Crystal; Symmetry; System; Theory; Remark; Result
(10-10) IrMg3Y3Zn2 surface; P-62m; 18.5 Å film; hybrid DFT (HSE06); -; vacuum work function 2.97 eV
AsGdOZn; P4/nmm; -; DD-PBE0; -; "theoretical widest band gap in the vicinity of the Fermi level 1.397 eV; theoretical HOMO-LUMO energy gap ΔEHL 1.397 eV; maximum spin magnetic moment on a single atom 6.884 Bohr magnetons"
B3Ba4N6Na; Im-3m; Sr substitutional on Ba (Sr_Ba), 1 in 16; DFT (r2SCAN); -; "unit cell dimension a 7.890 Å; ⟨d⟩ from the doped site to its 6 NNs 2.751 Å; ΔV_atom/V_atom -0.858 %"
BCo2Fe; -; (010) film, about 10 Å thick, with Mn for the outermost Co; DFT-PBEsol; -; "mean density of states in a window of roughly ±0.2 eV centred on EF 0.937 states/eV per atom; DOS spin polarization near EF -46.81 %; maximum spin magnetic moment on a single atom 3.209 Bohr magnetons"
RhCu2In; I-4m2; -; DFT-PBEsol; -; "elastic stiffness constant C13 150.5 GPa; elastic stiffness constant C33 202.8 GPa; elastic stiffness constant C44 73.27 GPa; Poisson's ratio νH in the Hill approximation 0.367; vL (polycrystal) 4.730 km s⁻¹; polycrystalline transverse sound velocity 2.169 km s⁻¹"
AlMg3Pd4; I4/mmm; -; r2SCAN+rVV10; -; mean density of states in a window of roughly ±0.4 eV centred on EF 0.368 states/eV per atom
double perovskite AlO6Sr2Ta; -; In substitutional on Sr (In_Sr), 12.5% In; DFT-PBEsol; -; "theoretical widest band gap in the vicinity of the Fermi level 2.176 eV; theoretical HOMO-LUMO energy gap ΔEHL 0.074 eV"
(10-10) MoO2Sc surface; R-3m; 8.7 Å film; hybrid DFT (HSE06); -; theoretical electronic band gap 0.00 eV
Gd2Ge2O7; C2/m; (110) surface, 16.6 Å film; DFT (r2SCAN); -; maximum spin magnetic moment on a single atom 6.752 Bohr magnetons
(0001) AuPd3Sb8 surface; R-3; 7.5 Å film; DFT-PBEsol; -; surface energy per unit area 1.01 J/m2
O12Ru2Tb3Y2; C2/m; -; DFT-PBEsol; -; "calculated density 7.253 g cm⁻³; average nearest-neighbor distance 2.102 Å; unit cell dimension a 12.32 Å; b-axis lattice constant 5.579 Å; cell length c 7.317 Å; angle β between the conventional lattice vectors a and c 107.3 degrees"
La3Ru; Pnma; Au substitutional on Ru (Au_Ru), 1 in 8; AM05; -; mean density of states in a window of roughly ±0.4 eV centred on EF 1.172 states/eV per atom
hexagonal Sb2Te; P-3m1; -; DFT (r2SCAN); -; mean density of states in a window of roughly ±0.4 eV centred on EF 0.156 states/eV per atom
D019 Fe3Ga; P63/mmc; -; PBEsol+DMFT; -; "largest long-lived d-shell local moment in the paramagnetic state 1.457 Bohr magnetons; largest instantaneous d-shell magnetic moment 2.183 Bohr magnetons"
B1 NSc; -; neutral N interstitial (N_i), 32-atom cell, Sc-rich; LAK; doubtful: it includes the strain energy of another functional's geometry; formation enthalpy 8.91 eV
Pb4SnTe5; Immm; neutral Pb vacancy (V_Pb) (site 1 of 2), 30-atom cell, from the pure elements; hybrid DFT (HSE06); doubtful: it includes the strain energy of another functional's geometry; formation enthalpy 1.96 eV